With rev-vdW-DF2, we obtain for As in place of one Si atom in the top plane of the Si-terminated C49-TiSi2(021) surface (axes a < c < b) (remark: the real surface would probably be partly covered by its own adatoms) a height h of As above the top atoms of the bare surface of 0.09 Å, an off-center displacement of As of 0.10 Å, a nearest As–Si separation of 2.42 Å, a nearest As–Ti separation of 2.71 Å, a Bader net atomic charge Q(As) of -0.85 e and a largest atomic displacement in the host lattice of 0.03 Å.

With LDA, we obtain for Y,Ce-codoped polar orthorhombic (Pca2_1) HfO2 with Y on 12.5% and Ce on 6.25% of the cation sites and compensating vacancies on 3.12% of the O sites (fully relaxed, one Hf26Y4Ce2O62 special quasirandom structure (SQS), single-domain, x_1 along the long axis and x_3 along P, with P referenced to fluorite) (remark: not checked against measurements; the polar phase is strongly distorted) an elastic tensor component C44 of 74 GPa, an elastic tensor component C55 of 62 GPa and an elastic tensor component C66 of 77 GPa.

Calculations on a Ga atom (bonded to 5 O; 2.56 Å from the defect) at interstitial H (charge +1; as a hydroxyl; nearest metals Ga at 2.6 Å, In at 2.6 Å, Zn at 2.6 Å, Zn at 2.9 Å and Ga at 3.2 Å) in a-InGaZnO4 with r2SCAN (remark: not checked against measurements; a learned potential made the glass; includes a lasting rearrangement of the glass; without the cell's charged background, about 0.2 eV higher per unit of positive charge; with the core hole its sign may differ) yield a Ga 1s BE shift (initial state only) vs. mean Ga BE of the defect-free film of 0.20 eV and a Ga 1s binding energy shift in the initial-state approximation, relative to the same atom without the defect of -0.11 eV.

Calculations on Pca2₁ HfO2 with 6.25% Y on cation sites, compensated by vacancies on 1.56% of O sites (coherently strained (111) film, -1% biaxial, disorder represented by one Hf30Y2O63 quasirandom cell, single ferroelectric domain, 1-axis long, 3-axis parallel to the fluorite-referenced polarization) with PBEsol (remark: not checked against measurements) yield an elastic tensor component C44 of 86 GPa, an elastic tensor component C55 of 85 GPa and an elastic tensor component C66 of 123 GPa.

With transition-state theory on r²SCAN+rVV10, we obtain for the etch step *Hf + *OH + HF(g) → *Hf-F + H2O(g) (HF turning OH into H2O; once the site has reacted with 1 HF) on clean surface of amorphous HfO2 (cell area 1.19 nm²) (remark: not checked against measurements; one patch of a glass that a learned potential made; the products lie above the transition state) a log10 of the kinetic constant in s⁻¹ for the adsorbed molecule passing over the barrier at 25 °C of 10.4, a log10 of the kinetic constant in s⁻¹ for the adsorbed molecule passing over the barrier at 250 °C of 11.3 and a log10 of the kinetic constant in s⁻¹ for the adsorbed molecule passing over the barrier at 600 °C of 11.7.

Calculations on adsorbed cyclic CH2CH2CHCHCH on the IrAl(110) surface exposing both Al and Ir with rev-vdW-DF2 yield a nearest surface Ir distance from adsorbate C of 2.19 Å and a longest intra-adsorbate C-C bond length of 1.55 Å.

Calculations on initially bare β-Si3N4(10-10), after adsorbing 6.8 HF per nm² (1.32 nm² cell) with r²SCAN+rVV10 (remark: a rebuilt layer, which a real surface needn't reach) yield an Ev of the slab's upper half relative to E_vac of -6.22 eV and a local LUMO energy in the slab's upper half (vacuum level as zero) of -1.33 eV.

Calculations on the reaction F* + SiF3* → SiF4 (ligand's removal by a reducing agent's fragment; following SiF4 → SiF3* + F*; the grafted Si is bonded to one Ir of the surface) on adsorbate-free Ir(111) (surface supercell of 1.02 nm²) with r²SCAN+rVV10 yield a transition-state Bader charge of the reacting Si atom of 3.18 e and a transition-state Bader charge of the reacting F atom of -0.84 e.

Calculations on CrB-type AlHf (No. 63) (lattice constants a < c < b) with RPBE + Boltzmann transport with electron-phonon scattering (remark: the same calculation in r2SCAN missed its lab check) yield an electrical resistivity due to phonon scattering at 295 K, current along a of 16.9 μΩ·cm, an electron-phonon resistivity at 295 K along [010] of 47.9 μΩ·cm, a ρph along the c axis at 295 K of 39.6 μΩ·cm, a phonon-limited ρ (295 K, from direction-averaged σ) of 28.5 μΩ·cm and a λ_mfp at 295 K, from ρλ/ρe-ph of 4.61 nm.

Calculations on the reaction iPr-amd* → CH3CH(CH2)NC(CH3)NCH(CH3)CH3* + H* on Al-terminated θ-CuAl2(001) (iPr-amd: N,N'-diisopropylacetamidinate) with harmonic transition-state theory on optB88-vdW//rev-vdW-DF2 (remark: the same calculation in rev-vdW-DF2 missed its lab check on barriers) yield a log10 kf(200 °C) in s⁻¹ of -1.3, a log10 kf(300 °C) in s⁻¹ of 1.1, a log10 kf(400 °C) in s⁻¹ of 2.8 and a log10 of the reverse rate constant in s⁻¹ at 300 °C, per site at unit coverages of 1.6.

With r²SCAN+rVV10//rev-vdW-DF2, we obtain for the reaction Ti(CH3)Cl* → TiCl* + CH3* on Al-terminated γ-TiAl(110) (remark: the same calculation in rev-vdW-DF2 missed its lab check; the energy of spin polarization is rev-vdW-DF2's; the slab's lower magnetic state isn't used) a forward barrier Ea,fwd, referenced to the adsorbed reactant of 1.20 eV.

With HSE06, we obtain for the O2 interstitial in amorphous In-Ga oxide with a cation ratio of In:Ga = 2:1 (at a site beside a void where it rests at charge 0 as a triplet O2 molecule, with O bonded to In at 2.40 Å, and O bonded to In at 2.63 Å, Fermi level at the conduction band minimum, against O2 gas) (remark: a learned potential made the glass; not checked against measurements, and a related check on crystals missed; without dispersion; one site in one model) a defect formation energy E^f[X^q] for q = 0 of 1.54 eV, a defect formation energy E^f[X^q] for q = -1 of 0.21 eV and a defect formation energy E^f[X^q] for q = -2 of -0.03 eV.

Calculations on an As atom (bonded to 3 O) of gaseous triethoxyarsine (As(OEt)3) (one molecule in free space) with r²SCAN+rVV10 yield an As-O bond length (min) of 1.76 Å and a distance from As to its farthest bonded O neighbor of 1.80 Å.

Calculations on monoclinic (P21/c) ZrO2 with Er on 6.25% of the cation sites and compensating vacancies on 1.56% of the O sites (stress-free, one quasi-random Zr30Er2O63 cell) with HSE06 (remark: not checked against measurements; 4f levels left out) yield a calculated E_gap (counting any defect levels) of 5.2 eV.

Calculations on the etch step (*Si)2(*SiF)GeF + HF(g) → (*Si)(*SiF)GeF2 + *SiH (HF breaking the Ge-Si back bond) on (100)-(2×1) Si0.5Ge0.5 with one F on each dimer atom (starting geometry around one Ge atom: Ge-F bond of 1.74 Å, Ge-Si bonds of 2.40, 2.41 and 2.46 Å, in a cell of 1.22 nm²) with r²SCAN+rVV10 (remark: not checked against measurements; one random arrangement of the alloy) yield a ΔE_ads before reaction (negative if bound) of -0.58 eV and an energy of the product relative to the separated reactants of -0.04 eV.

With ωB97M-V//ωB97X-D3(BJ), we obtain for the gas-phase dissociation IrMeCl2⁻ → IrMeCl + Cl⁻ (remark: not checked against measurements; a ground state's spin is unsure) a dissociation energy at 0 K of 2.80 eV.